Simulation summary

1. BaSrZrO4 [I4mm, No. 107]: r²SCAN magnitude of e²qQ/h at the Sr site 39.8 MHz, highest nuclear quadrupole resonance frequency of strontium 6.64 MHz, electric field gradient Vzz at Zr 0.064 ×10²¹ V/m², ηQ(Zr) 0.00, magnitude of e²qQ/h at the Zr site 0.274 MHz, highest nuclear quadrupole resonance frequency of zirconium 0.082 MHz
2. ScMgB4 [Immm, No. 71]: r²SCAN Re(ε) at 633 nm 1.5, imaginary part of the dielectric function at 633 nm 15
3. CsCdInCl6 [P312]: HSE06 calculated bandgap 5.1 eV
4. Ce4TiO4Se4 [C2/m]: r²SCAN product of resistivity and electron mean free path along the least favourable axis 317 ×10⁻¹⁶ Ω m², spin polarization of the current 100 %
5. MgRh2Pt8 [C2/m, No. 12]: r²SCAN average net Bader charge per Mg atom 1.66 e, average net Bader charge per Rh atom 0.23 e, average net Bader charge per Pt atom -0.27 e
6. Ni2Ga2Si [P-3m1]: r²SCAN average net Bader charge per Ni atom -0.51 e, average net Bader charge per Ga atom 0.38 e, average net Bader charge per Si atom 0.27 e
7. Cr2GeN [Cmcm, No. 63]: r²SCAN average net Bader charge per Cr atom 1.14 e, average net Bader charge per Ge atom -0.69 e, average net Bader charge per N atom -1.60 e
8. CsBaPTe4 [P21/m, No. 11]: r2SCAN+rVV10 V/N 40 Å3/atom
9. BaAs2Te4 [Fdd2, No. 43]: r2SCAN+rVV10 V/N 33 Å3/atom
10. Rb2KAgF6 [I4/m, No. 87]: r²SCAN number of 4p electrons per rubidium atom in filled states 6.0, DOS-weighted average of E − E_VBM over occupied Rb 4p states -8.16 eV, number of 3p electrons per potassium atom in filled states 6.0, DOS-weighted average of E − E_VBM over occupied K 3p states -10.39 eV, number of 4d electrons per silver atom in filled states 8.9, DOS-weighted average of E − E_VBM over occupied Ag 4d states -3.49 eV
11. Ba5Pt2Sn [I4/mcm]: r²SCAN Drude plasma frequency 1.55 eV, rms band velocity at the Fermi level 2.08 ×10⁵ m/s, ρλ 46.5 ×10⁻¹⁶ Ω m², minimum plasma frequency 1.24 eV, maximum plasma energy ħω_p 1.69 eV, ρλ product along the best axis 39.5 ×10⁻¹⁶ Ω m²
12. Sc6GaS5 [C2/m, No. 12]: r²SCAN average net Bader charge per Sc atom 1.62 e, average net Bader charge per Ga atom -1.88 e, average net Bader charge per S atom -1.57 e